DFT results

formula & symmetry & theory & formation energy from the elements [eV atom⁻¹] \\
\hline
TlPb$_{2}$InSe$_{4}$ & Cmcm & r²SCAN+rVV10 & -0.6 \\
AlMoO(PO$_{4}$)$_{2}$ & P4/ncc & r²SCAN+U & -2.6 \\
KMgAlF6 & P4mm & r²SCAN & -3.7 \\
AgPb4O4Cl & P4/n & r²SCAN+rVV10 & -1.2 \\
RbKO & F-43m & r²SCAN & -1.1 \\
NaCr$_{2}$O$_{5}$ & C2/c & r²SCAN & -2.1 \\
NaGeIO6 & P312 & r²SCAN & -1.1 \\
CuNi$_{2}$(PO$_{4}$)$_{2}$ & P-1 & r²SCAN+U & -1.9 \\